First-principles data

| Compound | Space group | Case | Method | Remark | Result |
|---|---|---|---|---|---|
| reaction Al(CH3)3* → Al(CH3)2* + CH3* on Al/Ni-terminated NiAl(110) precovered with 1.2 acac per nm² | - | 1.64 nm² cell, acac: acetylacetonate | rev-vdW-DF2 | this method missed its lab check on clean surfaces' barriers | activation energy from the adsorbed reactant 0.14 eV; transition-state level on the energy profile, with the gas-phase reactant as zero -0.87 eV |
| the gas-phase reaction TiEt(OMe)3 → Ti(OMe)3 + Et | - | - | a collision-limit estimate on PBE0-D3(BJ) | not checked against measurements | log10 k<sub>∞</sub> (s⁻¹), upper bound, 200 °C -2.2; log10 k<sub>∞</sub> (s⁻¹), upper bound, 300 °C 1.9; log10 k<sub>∞</sub> (s⁻¹), upper bound, 400 °C 4.7 |
| intermediate of the gas-phase ligand exchange Ru(EtCp)2 + AlCl3 → Ru(EtCp)Cl + Al(EtCp)Cl2 | - | singlet, with both the old and the new bonds | PBE0-D3(BJ)//ωB97X-D3(BJ) | not checked against measurements | ΔH(298 K) relative to separated reactants 32.7 kJ/mol |
| polar orthorhombic (Pca21) HfO2 with La on 6.25% of the cation sites and compensating vacancies on 1.56% of the O sites | - | stress-free, one quasi-random Hf30La2O63 cell, single domain, axis 1 the long one and 3 along the polarization as counted from fluorite | GGA-PBEsol | not checked against measurements | elastic tensor component C<sub>44</sub> 86 GPa; elastic tensor component C<sub>55</sub> 79 GPa; elastic tensor component C<sub>66</sub> 113 GPa |
| Ir substituting for Al at the metastable form of the coincidence interface of IrAl(110) with O-terminated α-quartz SiO2(0001) | - | substituting for Al 1.6 Å from the interface plane, one antisite atom per 1.27 nm², matched at 10:6 surface cells, rotated by 0°, SiO2 strained by 1.4% and -0.6% | r²SCAN | not checked against measurements; an idealized interface, with no sites tried inside the SiO2; the partner has distorted; the clean interface may be only metastable; the host has moments that may be an artifact | E<sub>seg</sub> relative to a substitutional site in bulk IrAl (negative if bound) -0.53 eV |
| InGaZnO4 | P2/m | Al on Zn's site next to interstitial O, Ga and Zn ordered in rows, charge -1, C1 symmetry, local vibrational mode: the 4th highest of 5 found about its light atoms | r²SCAN | further local modes may be missing | fraction of the mode's kinetic energy on an O atom 1.89 Å from the defect's Al (larger fraction of 2 such atoms) 0.30; fraction of the mode's kinetic energy on a nearby O atom (larger contribution of 2 such atoms) 0.21; fractional contribution to the mode's kinetic energy from the smaller contributor of 2 oxygen atoms 1.89 Å from the defect's aluminum 0.12; fractional contribution of a nearby oxygen atom to the kinetic energy of the mode (lesser of 2 such contributions) 0.10; fraction of the mode's kinetic energy localized on the defect's Al atom 0.06; fraction of the mode's kinetic energy localized on the defect's O atom 0.05 |
| methylated a-SiO<sub>2</sub> representing SiOCH, with surface densities of 2.8 nm⁻² for Si-CH<sub>3</sub> and 1.4 nm⁻² for OH | - | reaction OH* + Si(OH)(OtBu)3 → C12H27O4Si* + H2O (Si(OH)(OtBu)3 = tris(tert-butoxy)(hydroxy)silane), 1.45 nm² cell | optB88-vdW//r2SCAN+rVV10 | r2SCAN+rVV10 missed its lab check on barriers; one patch of a glass that a learned potential made; the slab may have a lower form | activation energy from the adsorbed state 1.52 eV; apparent barrier (transition state vs. separated reactants) 0.15 eV |
| aq. reaction producing InBr(OH)<sub>2</sub>(H<sub>2</sub>O) + SbH<sub>3</sub> from HBr + In(OH)<sub>2</sub>(SbH<sub>2</sub>)(H<sub>2</sub>O) | - | undissociated molecules at 1 mol/L in pure water, no explicit solvent | ωB97M-V/SMD//B3LYP-D4 | checked against only a few measurements | free energy of reaction ΔG<sub>r</sub> (T = 25 °C) -49.0 kJ/mol; electronic reaction energy -46.6 kJ/mol |
| α-Al2O3 | R-3c | La on Al's site | r²SCAN | - | La–O nearest-neighbour bond length for charge +1 2.13 Å; distance of the La atom from the lattice site, charge +1 0.54 Å; La–O nearest-neighbour bond length for charge 0 2.13 Å; distance of the La atom from the lattice site, charge 0 0.56 Å |
| isolated Mo adatom on Ta(110) under 1.5% biaxial tensile strain | - | - | transition-state theory on RPBE with r2SCAN+rVV10's prefactor | not checked against measurements | k<sub>hop</sub> per path along the easiest direction (T = 25 °C) 20 s⁻¹; k<sub>hop</sub> per path along the easiest direction (T = 100 °C) 3500 s⁻¹; k<sub>hop</sub> per path along the easiest direction (T = 250 °C) 1.3e+06 s⁻¹; k<sub>hop</sub> per path along the easiest direction (T = 400 °C) 3.3e+07 s⁻¹ |
| YCl<sub>3</sub>⁻ + C<sub>2</sub>H<sub>4</sub> channel of dissociative attachment to YCl<sub>3</sub>(C<sub>2</sub>H<sub>4</sub>) in the gas phase | - | - | B2GP-PLYP-D3(BJ)//ωB97X-D3(BJ) | not checked against measurements | thermodynamic threshold energy at 0 K -0.66 eV |
| cyclo-[C(C(CH<sub>3</sub>)<sub>2</sub>)CHCHC(CH<sub>3</sub>)CHCH] on Ru(10-11) | - | - | rev-vdW-DF2 | - | net adsorbate charge (Bader partitioning of the electron density) -0.51 e; work function change upon adsorption at one adsorbate per 1.59 nm² -0.85 eV; largest harmonic frequency of the adsorbed species 3055 cm-1 |